{"formula": "CsNa2Y2(BO3)(PO4)2", "sg": "Cmcm, No. 63", "xc": "r2SCAN meta-GGA", "c-axis hole mass m_h,c [mₑ]": 1.0, "m_h* along a [mₑ]": 16, "hole effective mass along [010] [mₑ]": 26}
{"formula": "Hg3PuO2F6", "sg": "Cmmm", "xc": "r2SCAN+rVV10", "hole effective mass along [010] [mₑ]": 1.9, "m_h* along a [mₑ]": 2.1, "c-axis hole mass m_h,c [mₑ]": 12}
{"formula": "Pb3ZrTi2O9", "sg": "Cm, No. 8", "xc": "r2SCAN meta-GGA", "hole effective mass along [010] [mₑ]": 0.47, "effective mass of holes at 32° to the ab-plane normal [mₑ]": 0.50, "m* of holes at 32° from the a-axis [mₑ]": 1.2}
{"formula": "TlGd(SeO4)2", "sg": "P-3m1, No. 164", "xc": "r2SCAN meta-GGA", "basal-plane hole effective mass [mₑ]": 14, "c-axis hole mass m_h,c [mₑ]": 9.8}
{"formula": "Cs2Li14Pb3O14", "sg": "Immm, No. 71", "xc": "r2SCAN meta-GGA", "m_h* along a [mₑ]": 1.9, "hole effective mass along [010] [mₑ]": 6.0, "c-axis hole mass m_h,c [mₑ]": 11}
{"formula": "BaSrMnSe3", "sg": "Pnma", "xc": "r2SCAN+rVV10", "c-axis hole mass m_h,c [mₑ]": 1.5, "m_h* along a [mₑ]": 2.7, "hole effective mass along [010] [mₑ]": 9.2}
{"formula": "AgSeO3", "sg": "C2/m, No. 12", "xc": "r2SCAN+rVV10", "effective mass of holes at 10° to the ab-plane normal [mₑ]": 1.6, "hole effective mass along [010] [mₑ]": 6.0, "m* of holes at 10° from the a-axis [mₑ]": 9.4}
{"formula": "Rb2MoI2Br4", "sg": "C2/m", "xc": "r2SCAN+U+rVV10", "hole effective mass at 2° from the normal to the bc plane [mₑ]": 0.79, "hole effective mass at 2 degrees from the crystallographic c direction [mₑ]": 3.2, "hole effective mass along [010] [mₑ]": 3.3}
{"formula": "K2LiBO3", "sg": "C2, No. 5", "xc": "r2SCAN meta-GGA", "hole effective mass at 2 degrees from the crystallographic c direction [mₑ]": 4.2, "hole effective mass along [010] [mₑ]": 40}
{"formula": "Cs3Au2Br11", "sg": "P2_1/c, No. 14", "xc": "r2SCAN+rVV10", "m_h* along a [mₑ]": 6.5, "hole effective mass along [010] [mₑ]": 24, "m_h* (⊥ ab plane) [mₑ]": 43}
{"formula": "K2BaCeBr8", "sg": "Pmmm, No. 47", "xc": "r2SCAN+rVV10", "m_h* along a [mₑ]": 0.76, "c-axis hole mass m_h,c [mₑ]": 1.0, "hole effective mass along [010] [mₑ]": 3.7}
{"formula": "AgBrCl2", "sg": "R-3m", "xc": "r2SCAN+rVV10", "basal-plane hole effective mass [mₑ]": 1.5, "c-axis hole mass m_h,c [mₑ]": 0.98}
{"formula": "C6H6O4", "sg": "P2_1/m, No. 11", "xc": "r2SCAN+rVV10", "hole effective mass at 22° from the normal to the bc plane [mₑ]": 1.4, "hole effective mass at 22 degrees from the crystallographic c direction [mₑ]": 2.1, "hole effective mass along [010] [mₑ]": 16}
{"formula": "Mn(VO)2(PO4)2·4H2O", "sg": "I4/m, No. 87", "xc": "r2SCAN+U", "basal-plane hole effective mass [mₑ]": 33}
{"formula": "C14H8S4", "sg": "P-1, No. 2", "xc": "r2SCAN+rVV10", "hole mass m_h at 10 degrees from [1−1−1] [mₑ]": 3.0, "hole mass m_h at 9 degrees from [1−11] [mₑ]": 11}
{"formula": "NH4LuP2O7", "sg": "P2_1/c, No. 14", "xc": "r2SCAN meta-GGA", "hole effective mass along [010] [mₑ]": 14, "hole mass m_h at 3 degrees from [101] [mₑ]": 15, "hole mass m_h at 10 degrees from [10−1] [mₑ]": 35}
{"formula": "TlAmBr3", "sg": "Cmcm, No. 63", "xc": "r2SCAN+rVV10", "m_h* along a [mₑ]": 2.6, "c-axis hole mass m_h,c [mₑ]": 4.3}
{"formula": "CdSbI", "sg": "P2_1/m, No. 11", "xc": "r2SCAN+rVV10", "m_h* along a [mₑ]": 0.21, "hole effective mass along [010] [mₑ]": 2.4, "m_h* (⊥ ab plane) [mₑ]": 5.8}
{"formula": "AcI2Br", "sg": "Cmcm, No. 63", "xc": "r2SCAN+rVV10", "c-axis hole mass m_h,c [mₑ]": 0.40, "m_h* along a [mₑ]": 2.4, "hole effective mass along [010] [mₑ]": 4.1}
{"formula": "Na2LiInP2", "sg": "Ibam, No. 72", "xc": "r2SCAN meta-GGA", "m_h* along a [mₑ]": 0.53, "c-axis hole mass m_h,c [mₑ]": 0.62, "hole effective mass along [010] [mₑ]": 2.2}
{"formula": "Mg(BF4)2", "sg": "C2/c, No. 15", "xc": "r2SCAN+rVV10", "hole effective mass at 7° from the normal to the bc plane [mₑ]": 20, "hole effective mass along [010] [mₑ]": 43}
{"formula": "Ti15VO24", "sg": "P1", "xc": "r2SCAN+U", "m_h* along a [mₑ]": 12}
{"formula": "Rb2CeBr4Cl2", "sg": "C2/m, No. 12", "xc": "r2SCAN+rVV10", "hole effective mass along [010] [mₑ]": 1.2, "hole mass m_h at 24 degrees from [10−1] [mₑ]": 7.5, "hole mass m_h at 14 degrees from [101] [mₑ]": 35}
{"formula": "BiTaO4", "sg": "Pnc2, No. 30", "xc": "r2SCAN meta-GGA", "m_h* along a [mₑ]": 1.1, "hole effective mass along [010] [mₑ]": 2.6, "c-axis hole mass m_h,c [mₑ]": 3.2}
{"formula": "SrEu(OH)2I2", "sg": "Cm, No. 8", "xc": "r2SCAN meta-GGA", "hole effective mass along [010] [mₑ]": 35}
{"formula": "YI2F", "sg": "Immm, No. 71", "xc": "r2SCAN+rVV10", "hole effective mass along [010] [mₑ]": 0.54, "m_h* along a [mₑ]": 2.5, "c-axis hole mass m_h,c [mₑ]": 3.9}
{"formula": "KNdP4O12", "sg": "C2/c", "xc": "r2SCAN meta-GGA", "c-axis hole mass m_h,c [mₑ]": 2.4}
{"formula": "Tl3Co2F7", "sg": "C2", "xc": "r2SCAN+U+rVV10", "c-axis hole mass m_h,c [mₑ]": 14, "hole effective mass along [010] [mₑ]": 20}
{"formula": "MgCdSe2", "sg": "P3m1, No. 156", "xc": "r2SCAN+rVV10", "basal-plane hole effective mass [mₑ]": 0.83, "c-axis hole mass m_h,c [mₑ]": 3.4}
{"formula": "Sr2ScSbO6", "sg": "C2/m, No. 12", "xc": "r2SCAN meta-GGA", "hole effective mass along [010] [mₑ]": 1.3, "c-axis hole mass m_h,c [mₑ]": 1.5, "effective hole mass m_h along the reciprocal axis a* [mₑ]": 9.5}
{"formula": "Cs2Hg3S4", "sg": "Ibam, No. 72", "xc": "r2SCAN+rVV10", "hole effective mass along [010] [mₑ]": 3.6, "c-axis hole mass m_h,c [mₑ]": 3.6, "m_h* along a [mₑ]": 7.1}
{"formula": "C12H15N7O2", "sg": "P2_1/m, No. 11", "xc": "r2SCAN+rVV10", "hole effective mass along [010] [mₑ]": 2.4, "m_h* along a [mₑ]": 12}